compound	case	theory	remark	O 1s BE shift (initial state only) vs. mean O BE of the defect-free film [eV]	ΔE_B(O 1s, initial state) with respect to the same site in the defect-free cell [eV]
amorphous InGaZnO4 (cooled at 270 K/ps)	O atom (bonded to 2 Ga and 1 Zn; 3.13 Å from the defect) at an O vacancy (charge +2; the missing O was bonded to 2 In, 1 Ga and 1 Zn; nearest metals In at 2.3 Å, Zn at 2.5 Å, In at 3.0 Å, Ga at 3.3 Å and Ga at 3.4 Å)	r2SCAN	not checked against measurements; a learned potential made the glass; includes a lasting rearrangement of the glass; without the cell's charged background, about 0.2 eV higher per unit of positive charge; with the core hole its sign may differ	0.07	-0.19